Relaxed structures from a DFT study of the gas-phase ligand exchange Ni(dmap)2 + AlH3 → NiH(dmap) + AlH2(dmap); dmap: 1-dimethylamino-2-propoxide

They can include metastable forms and fragments. Learned potentials proposed many of the starting structures.

A free molecule (5 C, 13 H, 1 N, 1 Ni and 1 O atoms, singlet), relaxed in ωB97X-D3(BJ):
21
pbc="F F F"
Ni -1.387 -1.531 -0.077
C 2.015 -0.73 1.907
H 2.506 -1.487 1.274
H 2.659 0.164 1.961
H 1.913 -1.149 2.919
C 0.632 -0.401 1.35
H 0.181 0.373 2.012
O -0.179 -1.535 1.295
C 0.732 0.175 -0.066
H 1.165 1.193 -0.104
H 1.364 -0.496 -0.669
N -0.619 0.168 -0.692
C -1.469 1.244 -0.153
H -1.042 2.234 -0.394
H -1.551 1.144 0.937
H -2.472 1.162 -0.593
C -0.525 0.289 -2.155
H -1.533 0.26 -2.586
H 0.05 -0.555 -2.556
H -0.027 1.236 -2.432
H -2.415 -1.755 -1.177

The products' complex (1 Al, 10 C, 27 H, 2 N, 1 Ni and 2 O atoms, singlet), relaxed in ωB97X-D3(BJ):
43
pbc="F F F"
Ni -1.864 0.114 0.068
C 0.094 1.142 -3.402
H -0.719 0.768 -4.045
H 0.945 0.45 -3.482
H 0.415 2.13 -3.77
C -0.364 1.215 -1.953
H 0.48 1.563 -1.333
O -0.781 -0.063 -1.505
C -1.568 2.136 -1.77
H -2.364 1.797 -2.451
H -1.328 3.189 -2.008
N -2.092 2.025 -0.385
C -3.475 2.52 -0.314
H -3.532 3.578 -0.631
H -3.839 2.425 0.717
H -4.116 1.912 -0.967
C -1.243 2.777 0.557
H -1.637 2.649 1.573
H -1.229 3.852 0.298
H -0.217 2.385 0.53
C 3.921 -0.83 -0.003
H 3.874 -1.505 -0.873
H 4.214 0.168 -0.361
H 4.698 -1.195 0.689
C 2.557 -0.758 0.675
H 2.644 -0.061 1.536
O 1.573 -0.293 -0.203
C 2.134 -2.138 1.207
H 2.671 -2.416 2.133
H 2.346 -2.899 0.44
N 0.675 -2.133 1.417
C 0.295 -1.275 2.55
H 0.595 -0.239 2.349
H -0.795 -1.291 2.665
H 0.777 -1.623 3.482
C 0.145 -3.487 1.603
H 0.535 -3.946 2.529
H -0.952 -3.438 1.659
H 0.42 -4.106 0.739
Al 0.113 -1.273 -0.448
H -1.549 -1.316 0.427
H -2.634 0.14 1.314
H 0.179 -2.649 -1.257

An intermediate (1 Al, 10 C, 27 H, 2 N, 1 Ni and 2 O atoms, singlet), relaxed in ωB97X-D3(BJ):
43
pbc="F F F"
Ni 0.024 0.218 -0.278
C 0.126 -1.248 -3.959
H 0.523 -0.894 -4.926
H -0.953 -1.027 -3.917
H 0.254 -2.34 -3.911
C 0.842 -0.595 -2.779
H 1.926 -0.83 -2.876
O 0.346 -1.069 -1.564
C 0.675 0.919 -2.794
H -0.381 1.168 -2.983
H 1.296 1.426 -3.556
N 1.009 1.435 -1.442
C 2.454 1.275 -1.165
H 2.673 1.698 -0.178
H 2.713 0.21 -1.161
H 3.047 1.799 -1.936
C 0.651 2.863 -1.353
H -0.431 2.979 -1.497
H 0.929 3.251 -0.365
H 1.186 3.436 -2.131
C -0.827 -0.327 4.511
H -1.261 0.683 4.457
H -0.004 -0.308 5.241
H -1.599 -1.026 4.874
C -0.28 -0.753 3.147
H 0.12 -1.778 3.258
O 0.762 0.077 2.721
C -1.424 -0.794 2.127
H -1.926 0.185 2.091
H -2.169 -1.538 2.462
N -1.017 -1.144 0.74
C -0.283 -2.43 0.75
H 0.693 -2.286 1.228
H -0.864 -3.187 1.306
H -0.122 -2.748 -0.284
C -2.247 -1.294 -0.069
H -2.887 -2.091 0.349
H -2.805 -0.347 -0.059
H -1.961 -1.543 -1.098
Al 0.477 1.658 2.045
H 1.832 2.387 1.621
H -0.646 2.566 2.745
H -0.47 1.364 0.61

The reactants' complex (1 Al, 10 C, 27 H, 2 N, 1 Ni and 2 O atoms, singlet), relaxed in ωB97X-D3(BJ):
43
pbc="F F F"
Ni 0.005 0.086 -0.145
C 0.513 0.696 -4.051
H 1.376 0.643 -4.736
H 0.342 1.749 -3.772
H -0.378 0.336 -4.587
C 0.732 -0.144 -2.795
H 0.905 -1.195 -3.124
O -0.375 -0.079 -1.946
C 1.97 0.327 -2.031
H 1.94 1.424 -1.941
H 2.916 0.041 -2.529
N 1.929 -0.209 -0.652
C 2.116 -1.669 -0.622
H 2.045 -2.012 0.42
H 1.333 -2.16 -1.214
H 3.106 -1.949 -1.026
C 2.951 0.434 0.184
H 2.805 1.52 0.172
H 2.853 0.084 1.22
H 3.963 0.196 -0.192
C -0.783 -0.511 3.917
H -0.939 0.54 4.206
H 0.183 -0.845 4.324
H -1.581 -1.121 4.37
C -0.786 -0.654 2.403
H -0.634 -1.719 2.143
O 0.281 0.076 1.81
C -2.088 -0.164 1.771
H -2.252 0.873 2.093
H -2.956 -0.768 2.089
N -1.955 -0.175 0.295
C -2.344 -1.485 -0.258
H -1.759 -2.281 0.225
H -3.418 -1.676 -0.081
H -2.124 -1.488 -1.332
C -2.756 0.89 -0.332
H -3.832 0.745 -0.126
H -2.434 1.862 0.065
H -2.569 0.869 -1.413
Al 0.418 1.924 1.871
H 0.298 2.111 0.233
H -0.86 2.543 2.624
H 1.844 2.338 2.468

The products' complex (1 Al, 10 C, 27 H, 2 N, 1 Ni and 2 O atoms, singlet), relaxed in ωB97X-D3(BJ):
43
pbc="F F F"
Ni -1.749 0.604 0.258
C 3.561 -1.856 -0.281
H 4.343 -2.263 0.383
H 3.194 -2.665 -0.933
H 4.012 -1.082 -0.918
C 2.404 -1.263 0.517
H 2.813 -0.447 1.15
O 1.413 -0.75 -0.324
C 1.773 -2.322 1.438
H 2.389 -2.523 2.334
H 1.657 -3.263 0.878
N 0.419 -1.873 1.811
C 0.464 -0.716 2.717
H 1.007 -0.969 3.646
H 0.963 0.126 2.221
H -0.56 -0.404 2.955
C -0.373 -2.955 2.403
H -1.398 -2.596 2.575
H -0.414 -3.8 1.704
H 0.06 -3.287 3.364
C -0.227 0.348 -3.555
H 0.242 1.121 -4.185
H 0.422 -0.54 -3.557
H -1.198 0.069 -3.994
C -0.409 0.837 -2.127
H 0.582 1.078 -1.707
O -1.021 -0.17 -1.338
C -1.329 2.051 -2.041
H -0.905 2.934 -2.554
H -2.283 1.792 -2.524
N -1.624 2.372 -0.62
C -0.485 3.067 0.006
H 0.412 2.435 -0.042
H -0.282 4.026 -0.508
H -0.719 3.258 1.061
C -2.833 3.202 -0.517
H -2.71 4.149 -1.075
H -3.692 2.651 -0.923
H -3.03 3.422 0.54
Al -0.255 -1.326 -0.132
H -0.656 -2.81 -0.567
H -2.269 1.087 1.54
H -1.706 -0.749 0.918
